Compound & Space group & Functional & Result \\
\hline
YRuH3 & Pm-3m & DFT-r2SCAN & mass density 6.67 g/cc; energy above the convex hull of competing phases 69 meV/atom; energy of cohesion 3.99 eV per atom; D(E$_{F}$) 0.32 per eV per atom \\
Cs$_{2}$Rb$_{2}$HgO$_{2}$ & P3m1 & DFT-r2SCAN & mass density 4.93 g/cc; energy above the convex hull of competing phases 58 meV/atom; energy of cohesion 2.19 eV per atom \\
TiNb2ON4 & Cmc21 & DFT-r2SCAN & mass density 5.12 g/cc; energy of cohesion 6.51 eV per atom \\
KCdI$_{3}$ & R3c & vdW-DF3-opt2 & mass density 4.53 g/cc \\
LiAlSi2S6 & Fdd2 & DFT-r2SCAN & mass density 2.09 g/cc; energy above the convex hull of competing phases 63 meV/atom; energy of cohesion 4.21 eV per atom \\
Na$_{2}$SrZnSb$_{2}$ & Pmc2$_{1}$ & DFT-r2SCAN & mass density 4.38 g/cc; energy above the convex hull of competing phases -9 meV/atom; energy of cohesion 2.49 eV per atom \\
K2BrCl5 & P21/c & r²SCAN+rVV10 & mass density 2.45 g/cc; energy above the convex hull of competing phases 12 meV/atom; energy of cohesion 2.50 eV per atom \\
La$_{3}$Sb$_{5}$O$_{12}$ & I$\bar{4}$3m & DFT-r2SCAN & mass density 5.77 g/cc; energy above the convex hull of competing phases -44 meV/atom; energy of cohesion 5.30 eV per atom \\